Simulation summary

amorphous SiO₂ with 4.1×10¹⁴ OH/cm², bis(ethylcyclopentadienyl)ruthenium adsorbed on a full inhibitor layer of trimethoxy(phenyl)silane (bound by SiPh(OMe)3 + H* → SiC8H11O2* + CH4O; 2.1 per nm²), less one molecule per cell,, 1.45 nm² supercell, gas pressure 10 Pa | transition-state theory on rev-vdW-DF2//r2SCAN+rVV10 (remark: not checked against measurements; one patch of a glass that a learned potential made; the reference layer relaxed to a lower form; the slab has a lower form; with estimated vibrations) | log10 θeq of the intact molecule at 250 °C, neglecting reactions -6.9
Si–H oxidation in SiH(SiH₃)₂–H (Si model cluster) by HO₂⁻(aq), with 3 extra water molecules treated explicitly, 1 mol L⁻¹ etchant, oxidation via a multistep mechanism | ωB97M-V/SMD//B3LYP-D4 (remark: this method missed its lab check) | complexation free energy at 25 °C (reactant complex minus separated reactants) 25.6 kJ/mol | Gibbs free energy of the first transition state (Si-O bond formation) relative to the separated reactants at 25 °C 29.6 kJ/mol | Gibbs free energy change for forming the intermediate adduct from the separated reactants at 25 °C 19.8 kJ/mol | relative Gibbs energy of the post-reaction complex (25 °C, separated reactants as zero) -411.3 kJ/mol
wurtzite GaN, Ga vacancy complexed with an O-for-N substitution, lowest-energy configuration for each charge state | DD-r2SCAN (remark: not checked against measurements) | P_min (q = -2, EF at VBM), lowest principal value of the elastic dipole tensor Pij (P > 0 for expansion) 1.3 eV | middle principal elastic dipole moment at charge -2, Fermi level at VBM (sign convention: positive expands the crystal) 2.6 eV | maximum eigenvalue of the elastic dipole tensor Pij for q = -2 and EF = E_VBM (positive = expansive) 5.3 eV
the gas-phase dissociative ionization e⁻ + GaMe(OMe) → GaMe⁺ + OCH3 + 2 e⁻ | CCSD(T)//ωB97X-D3(BJ) (remark: not checked against measurements) | thermochemical threshold at 0 K 10.23 eV
diamond cubic Si, Caᵢ migration, path: the lowest for long-range travel, charge +2 | HSE06 hybrid DFT | migration energy 1.66 eV
Al₂Ti in Cmmm, Ti content 0.2 at.% above stoichiometry, b axis longer than a | RPBE + transition-state theory with r2SCAN vibrations (remark: the same calculation in r2SCAN missed its lab check on diffusion in compounds; a lower path may exist) | diffusion activation energy Q of Ti along [100] for net transport, not tracer diffusion, at 300 °C 2.27 eV | base-10 logarithm of the net-transport diffusion coefficient of titanium along [100], as distinct from its tracer value, in cm²/s at 100 °C -35.0 | base-10 logarithm of the net-transport diffusion coefficient of titanium along [100], as distinct from its tracer value, in cm²/s at 300 °C -24.3 | base-10 logarithm of the net-transport diffusion coefficient of titanium along [100], as distinct from its tracer value, in cm²/s at 400 °C -21.3
C49 HfSi2 in Cmcm, (100) top surface, current in that plane and perpendicular to [001], single crystal with fully diffuse surfaces | r2SCAN + a Boltzmann size-effect model (remark: not checked against measurements; its bulk resistivity comes from a calculation that missed its lab check) | resistivity of a 5 nm wide square wire at 295 K 130 micro-ohm cm | resistivity of a 10 nm wide square wire at 295 K 83.0 micro-ohm cm | resistivity of a 20 nm wide square wire at 295 K 59.0 micro-ohm cm
bare W(110) substrate, ordered monolayer of the phosphonic acid C18H39O3P (R-PO(OH)2 → RPO3* + H2, R = octadecyl), coverage 4.72 molecules nm⁻², 1 per surface cell | optB88-vdW on rev-vdW-DF2 geometries (remark: not checked against measurements) | reaction energy per molecule relative to the uncoated surface and gas-phase molecules (negative = favorable) -5.63 eV
the reaction MoO2F2(g) + (CH3)2NNH2(g) → Mo(s) + 2 HCN(g) + 2 H2O(g) + 2 HF(g) | ωB97M(2) with measured sublimation enthalpies (remark: the same calculation in ωB97M-V missed its lab check) | change in enthalpy on reaction, ΔH, at 298 K 1.70 eV
gas-phase reaction CHBr3 → CBr3 + H | ωB97M(2)//PBE0-D3(BJ) | BDE at 298 K 393.4 kJ/mol
8-formula-unit SrTiO₃ perovskite supercell with 4 Ca substituted for Sr, one quasi-random cell, (001) film clamped to the lattice of LaNiO3, space group Pm, pseudocubic axes a ≤ b | DFT-LDA (remark: not checked against measurements; for one orientation of the dopants) | unit-cell dimension a 3.759 Å | lattice parameter b 3.759 Å | length of lattice vector c 3.874 Å | volume per f.u. 54.74 Å³
neutral complex [WO₂Cl(OH)(H₂O)₂] in water, singlet state, distorted octahedral geometry | ωB97M-V/SMD//B3LYP-D4 with no outer waters | net atomic charge of tungsten from intrinsic atomic orbitals 1.95 e | Knizia IAO charge on the ligated Cl atom -0.51 e | mean IAO charge of the aqua ligands 0.15 e | mean IAO charge per oxido ligand -0.67 e | hydroxo ligand charge q(OH) from IAO population analysis -0.39 e | q_IAO(most positive H) 0.441 e